Computed values

single W adatom on α-cristobalite SiO2(101) with 2.4 OSiMe3 and 2.4 OH per nm², unreacted with the surface | HSE06+D3(BJ)//r²SCAN+rVV10 (remark: the same calculation in r2SCAN+rVV10 missed its lab check; may include a change of the surface itself; an atom lies within the surface; rests on an intact structure that is metastable against reacting with the surface) | E_b = E_slab + E_atom − E_slab+atom 0.68 eV